{"compound": "Al6O12Te", "space_group": "R-3", "method": "MS2", "hole conductivity effective mass (directional harmonic mean) [m_e]": 1.123}
{"compound": "Sr3HfSnO7", "space_group": "I4mm", "method": "WC", "calculated Eg^dir [eV]": 3.340}
{"compound": "Zr8In4Cd3Ga", "space_group": "I4/mmm", "method": "PET-OMat-S (machine-learned potential)", "compression modulus [GPa]": 89}
{"compound": "Pb4Sn2Se5Te", "space_group": "P3m1", "system": "at 4 GPa", "method": "MACE-MPA-0 (machine-learned potential)", "cell volume per atom [Å³/atom]": 28.0}